Q: What does HSE06 give for interstitial oxygen in a monoclinic HfO2(010) stack between TiN(001) electrodes, enriched by 7.5 O per nm² (monoclinic HfO2 side of interface 2, 9.9 Å from the outer electrode plane, sheet density 9.4×10¹³ cm⁻²) (remark: one site in one model)?
A: The charge state q(E_F = E_F,electrode) is -2 e, the Bader charge transfer from defect to electrode, in electrons gained by the electrode is -0.77, the d_min of the O atom (bond to Hf) is 2.07 Å and the Bader effective charge of the O atom (negative = electrons gained) is -1.34 e.